Simulation summary

PBEsol on HSE06 geometries gives Sr on Hf's site next to Ta on Hf's site in monoclinic HfO2 (P21/c) (charge -2, spin 1/2, about C1 symmetry, nucleus: Sr with 7 O at 2.28 to 2.47 Å, part of the defect, 3.32 Å from the atom with the most spin) (remark: the isotropic part lacks core polarization) an isotropic HFC of ⁸⁷Sr of 0.22 MHz and an axial part (A∥ − A$_{iso}$)/2 of the ⁸⁷Sr hyperfine interaction of -0.11 MHz.